- PdCr2O6 in P2/m: r2SCAN volume 9.7 Å³ per atom
- BeInAl2AsSe3S in P1: r2SCAN bulk modulus 46 GPa
- cubic PbLa2O4 in Fd-3m: r2SCAN magnetic moment 0.00 μB per atom
- Ti(CN2)2 in Pn-3m: r2SCAN formation energy -0.35 eV per atom